crystal, symmetry, case, theory, remark, result
tetragonal CHN, I4mm, at 3 GPa, HSE06+D3, -, calculated energy gap 7.9 eV
RuCrIr6, P4/mmm, -, r²SCAN, not the ground state, density of states within about 0.4 eV of the Fermi energy 0.835 states/eV per atom; maximum site-projected spin moment 2.499 μB